First-principles data

a 5-layer stack of MoS2 in AbA CaC BcB CaC AcA stacking, sites lettered from the bottom, anions in capitals; LDA (remark: not checked against measurements); change in average atomic-site electrostatic potential from layer 1 to layer 2 (numbered from the bottom up) 96.0 mV; change in average atomic-site electrostatic potential from layer 2 to layer 3 (numbered from the bottom up) 81.2 mV; change in average atomic-site electrostatic potential from layer 3 to layer 4 (numbered from the bottom up) -81.5 mV; change in average atomic-site electrostatic potential from layer 4 to layer 5 (numbered from the bottom up) -15.3 mV
5-layer stack of WSe2 in AbA CaC BcB CbC BaB stacking, bottom-up stacking notation, uppercase anions; rev-vdW-DF2 (remark: not checked against measurements); change in average atomic-site electrostatic potential from layer 1 to layer 2 (numbered from the bottom up) 62.0 mV; change in average atomic-site electrostatic potential from layer 2 to layer 3 (numbered from the bottom up) 52.5 mV; change in average atomic-site electrostatic potential from layer 3 to layer 4 (numbered from the bottom up) -0.1 mV; change in average atomic-site electrostatic potential from layer 4 to layer 5 (numbered from the bottom up) -61.1 mV